* bare Ru(0001), surface Ru atom (bonded to 9 Ru, and to I of the adsorbate; level with the adsorbate-free surface's top heavy atom; one of 5 alike) beside reacted SiH2I2 (split into Si (on Ru), 2 × H (on Ru) and 2 × I (on Ru)), coverage 0.99 per nm²: r2SCAN on r2SCAN+rVV10 geometries (remark: other products may be lower) initial-state Bader charge of Ru (no core hole) 0.00 e, final-state Bader charge of Ru, including the core-hole charge -0.28 e, range (max − min) of Ru 3d5/2 shifts over like atoms in the initial-state approximation 0.09 eV